Simulation summary

- Hf(NEtMe)4 adsorbed on amorphous Si3N4 with 4.3 NH2 and 4.3 NH per nm², coverage 0.43 per nm², intact: r2SCAN+rVV10 (remark: partly dissociated, with a bond stretched by over 18%; one small patch, and a learned potential made the glass; the surface is metastable, as it has a lower form; a bond of the surface opens) net QTAIM charge of the adsorbate -0.02 e, vacuum level shift upon adsorption -0.22 eV
- acetic acid adsorbed on GaN(0001), with OH on three in four of the top Ga atoms and H2O on the rest, intact molecule, surface coverage 0.95 nm^-2: r2SCAN+rVV10 (remark: the slab has an unscreened polarization field; the surface is metastable, as it has a lower form) net QTAIM charge of the adsorbate -0.04 e, vacuum level shift upon adsorption 0.05 eV
- AlMe3 adsorbed on α-cristobalite SiO2(101) with 4.9 OCH3 per nm², intact molecule, surface coverage 0.61 nm^-2: r2SCAN+rVV10 (remark: at best metastable, as a reacted form is lower in r2SCAN+rVV10) net QTAIM charge of the adsorbate 0.03 e, vacuum level shift upon adsorption 0.63 eV
- hexafluorobutadiene adsorbed on bare Ir(111), intact molecule, surface coverage 0.98 nm^-2: r2SCAN+rVV10 net QTAIM charge of the adsorbate -0.73 e, adsorbate-induced work function change 0.74 eV
- AlHCl on the Al/Co-terminated (110) surface of CoAl: rev-vdW-DF2 net atoms-in-molecules (AIM) charge of the adsorbate 0.55 e, adsorption-induced work function change at a coverage of one adsorbate per 0.91 nm² 0.33 eV, maximum harmonic vibrational wavenumber of the adsorbate 1770 1/cm
- AlH2(N(CH3)3) adsorbed on Ru(0001): rev-vdW-DF2 net atoms-in-molecules (AIM) charge of the adsorbate 1.07 e, adsorption-induced work function change at a coverage of one adsorbate per 1.02 nm² -2.29 eV, maximum harmonic vibrational wavenumber of the adsorbate 3044 1/cm
- CH3NC on the Al/Rh-terminated (110) surface of RhAl: rev-vdW-DF2 net atoms-in-molecules (AIM) charge of the adsorbate -0.03 e, adsorption-induced work function change at a coverage of one adsorbate per 1.01 nm² -1.28 eV, maximum harmonic vibrational wavenumber of the adsorbate 3011 1/cm
- clean NiAl(110) with adsorbed COS, intact molecule, surface coverage 1.08 nm^-2: r2SCAN+rVV10 (remark: at best metastable, as a reacted form is lower in r2SCAN+rVV10) net QTAIM charge of the adsorbate -1.55 e, adsorbate-induced work function change 0.16 eV
- H2Se adsorbed on amorphous HfO2 with 6.7 OH per nm², coverage 0.84 per nm², intact: r2SCAN+rVV10 (remark: one small patch, and a learned potential made the glass) net QTAIM charge of the adsorbate 0.03 e, vacuum level shift upon adsorption 0.01 eV
- CH3CCHCCH3 adsorbed on θ-CuAl2(001) with Al termination: rev-vdW-DF2 net atoms-in-molecules (AIM) charge of the adsorbate -2.24 e, adsorption-induced work function change at a coverage of one adsorbate per 1.46 nm² -0.19 eV, maximum harmonic vibrational wavenumber of the adsorbate 2960 1/cm
- NH3* on Rh(111) with C5H5 preadsorbed at 1.9 nm⁻², surface cell area 1.57 nm²: rev-vdW-DF2 net atoms-in-molecules (AIM) charge of the adsorbate 0.15 e, change in work function due to adsorption -0.35 eV, maximum harmonic vibrational wavenumber of the adsorbate 3432 1/cm
- SiH(NMe2)3 adsorbed on bare Cu(111), intact molecule, surface coverage 1.14 nm^-2: r2SCAN+rVV10 net QTAIM charge of the adsorbate 0.08 e, adsorbate-induced work function change -1.38 eV
- EtOH adsorbed on bare Si0.5Ge0.5(100), with buckled dimers (p(2×2)), coverage 0.82 per nm², intact: r2SCAN+rVV10 (remark: one random arrangement of the alloy) net QTAIM charge of the adsorbate -0.06 e, vacuum level shift upon adsorption -0.74 eV
- EtOH adsorbed on TiN(111), with a full layer of O in the places of the next N, intact molecule, surface coverage 1.08 nm^-2: r2SCAN+rVV10 (remark: an idealized termination) net QTAIM charge of the adsorbate 0.10 e, adsorbate-induced work function change -1.43 eV
- C2H6 on 1 ML CH3-capped Si(111) (one CH3 atop each top Si), intact molecule, surface coverage 0.87 nm^-2: r2SCAN+rVV10 net QTAIM charge of the adsorbate 0.00 e, vacuum level shift upon adsorption -0.02 eV
- clean AlN(10-10) with adsorbed Si2H6, intact molecule, surface coverage 1.08 nm^-2: r2SCAN+rVV10 (remark: at best metastable, as a reacted form is lower in r2SCAN+rVV10; some Bader basins are ill defined) net QTAIM charge of the adsorbate -0.09 e
- CoH on Co(0001): rev-vdW-DF2 (remark: some starts fell apart, so it may be short-lived) net atoms-in-molecules (AIM) charge of the adsorbate -0.13 e, adsorption-induced work function change at a coverage of one adsorbate per 0.85 nm² -0.50 eV, maximum harmonic vibrational wavenumber of the adsorbate 964 1/cm
- CH3NCHC on the Co/Si-terminated (100) surface of CoSi: rev-vdW-DF2 net atoms-in-molecules (AIM) charge of the adsorbate -1.59 e, adsorption-induced work function change at a coverage of one adsorbate per 1.17 nm² -0.62 eV, maximum harmonic vibrational wavenumber of the adsorbate 3001 1/cm
- Zr(N(CH3)2)2Cp adsorbed on Si-terminated ZrSi2(021) (axes c < a < b): rev-vdW-DF2 net atoms-in-molecules (AIM) charge of the adsorbate 0.10 e, adsorption-induced work function change at a coverage of one adsorbate per 1.53 nm² -0.90 eV, maximum harmonic vibrational wavenumber of the adsorbate 3151 1/cm
- CH3N(C)CH2 on W(110): rev-vdW-DF2 net atoms-in-molecules (AIM) charge of the adsorbate -1.25 e, adsorption-induced work function change at a coverage of one adsorbate per 1.14 nm² -0.54 eV, maximum harmonic vibrational wavenumber of the adsorbate 3042 1/cm
- Si(OEt)4 adsorbed on Mo(110), with half a layer of O in threefold hollows (2×1), intact molecule, surface coverage 0.89 nm^-2: r2SCAN+rVV10 (remark: at best metastable, as a reacted form is lower in r2SCAN+rVV10) net QTAIM charge of the adsorbate 0.02 e, adsorbate-induced work function change -1.17 eV
- Mo(cyclo[CCHCHCHCH])Cp adsorbed on Si-terminated hexagonal MoSi2(10-11): rev-vdW-DF2 net atoms-in-molecules (AIM) charge of the adsorbate -0.64 e, adsorption-induced work function change at a coverage of one adsorbate per 1.78 nm² -0.76 eV, maximum harmonic vibrational wavenumber of the adsorbate 3156 1/cm
- Si2Cl6/monolayer MoS2, freestanding, intact molecule, surface coverage 0.72 nm^-2: r2SCAN+rVV10 net QTAIM charge of the adsorbate -0.01 e, vacuum level shift upon adsorption -0.06 eV
- CHC adsorbed on Si-terminated PtSi(011) (axes b < a < c): rev-vdW-DF2 net atoms-in-molecules (AIM) charge of the adsorbate -0.77 e, adsorption-induced work function change at a coverage of one adsorbate per 1.58 nm² -0.24 eV, maximum harmonic vibrational wavenumber of the adsorbate 3364 1/cm
- SiHI(ads) on the mixed Si–Ti termination of C54-TiSi2(131) (unit cell edges a < b < c): rev-vdW-DF2 net atoms-in-molecules (AIM) charge of the adsorbate -0.59 e, adsorption-induced work function change at a coverage of one adsorbate per 1.11 nm² 0.17 eV, maximum harmonic vibrational wavenumber of the adsorbate 1563 1/cm
- TiCl4 adsorbed on bare bixbyite Y2O3(111), coverage 0.52 per nm², intact: r2SCAN+rVV10 (remark: at best metastable, as a reacted form is lower in r2SCAN+rVV10) net QTAIM charge of the adsorbate -0.54 e, vacuum level shift upon adsorption 0.54 eV
- atomic C adsorbed on Si-terminated CoSi2(111) precovered with 16.1 Si per nm², surface cell area 1.12 nm²: rev-vdW-DF2 (remark: the surface itself rearranges) net atoms-in-molecules (AIM) charge of the adsorbate -2.57 e, change in work function due to adsorption -0.03 eV, maximum harmonic vibrational wavenumber of the adsorbate 644 1/cm
- GaCl3 on the clean wurtzite ZnO(10-10) surface, intact molecule, surface coverage 0.75 nm^-2: r2SCAN+rVV10 net QTAIM charge of the adsorbate -0.01 e, vacuum level shift upon adsorption 0.33 eV
- Mo(NH2)(CO)3 adsorbed on Mo/N-terminated β-Mo2N(001): rev-vdW-DF2 net atoms-in-molecules (AIM) charge of the adsorbate -2.07 e, adsorption-induced work function change at a coverage of one adsorbate per 1.08 nm² 0.63 eV, maximum harmonic vibrational wavenumber of the adsorbate 3408 1/cm
- Ru(PF3)3 on Ru/Si-terminated RuSi(110) (CsCl prototype): rev-vdW-DF2 net atoms-in-molecules (AIM) charge of the adsorbate -0.44 e, adsorption-induced work function change at a coverage of one adsorbate per 1.7 nm² 0.30 eV, maximum harmonic vibrational wavenumber of the adsorbate 858 1/cm
- Ir(CH2CHCH2)(CO)2 adsorbed on Si-terminated IrSi(011) (axes b < a < c): rev-vdW-DF2 net atoms-in-molecules (AIM) charge of the adsorbate -0.89 e, adsorption-induced work function change at a coverage of one adsorbate per 1.57 nm² -0.18 eV, maximum harmonic vibrational wavenumber of the adsorbate 3106 1/cm
- Al(MeCp)Cl adsorbed on Al/Sc-terminated Al3Sc(111): rev-vdW-DF2 net atoms-in-molecules (AIM) charge of the adsorbate -0.66 e, adsorption-induced work function change at a coverage of one adsorbate per 1.16 nm² -0.27 eV, maximum harmonic vibrational wavenumber of the adsorbate 3122 1/cm